Compound & Symmetry & Method & H adsorption energy (RPBE) [eV] \\
\hline
zirconium oxide Zr$_6$O & #163 & RPBE & -0.994 \\